## RbBi4Se7 in C2/m, (51-2) surface
r²SCAN results
ionization energy: 5.01 eV

## orthorhombic Hf3SiC in Cmcm
r²SCAN, from the Fermi surface results
average unscreened plasma frequency: 4.04 eV

## LaNiB3O7 in Cmme
r²SCAN results
rigidity modulus: 123 GPa
tensile modulus: 308 GPa

## rhombohedral NiPtO2 in R-3m
r²SCAN+U results
calculated energy band gap: 0.00 eV

## tetragonal MoSi(001) in P4/nmm
r²SCAN results
work function Φ: 4.33 eV

## ZnAl2O4 spinel in Fd-3m, ion: Cr3+, site: Al
NEVPT2 results
vertical excitation energy to the ⁴T2 state of Cr(III): 2.39 eV
Cr³⁺ ⁴T1(F) band energy: 3.44 eV

## orthorhombic Hf(CN2)2 in Pbcn, substitutional yttrium on the hafnium site
the study of a defect (r²SCAN, against HSE06's band edges, with one trapped carrier's self-interaction removed) results
formation energy of the defect with the Fermi level at mid-gap, under growth conditions that favour it: 0.93 eV

## famatinite Cu3SbS4(102)
PET-MAD results
E_ads(H2O, molecular) (MLIP energies and geometries): -0.54 eV

## chalcopyrite ZnSiAs2, elements: As and Si
r²SCAN results
lowest As–Si antisite pair formation energy: 1.78 eV

## Sr8Ta15NbO48 in P1, (120) surface
r²SCAN results
surface energy γ: 1.24 J/m²

## monoclinic Ba2CoTeO6 in C2/m
r²SCAN+U results
net spin moment: 0.00 μ_B/atom

## trigonal AgAsTeO6 in P-31c, species: H2O
r²SCAN results
energy liberated on incorporation of H2O: 0.65 eV per molecule
first-step H2O uptake by mass: 13.3 %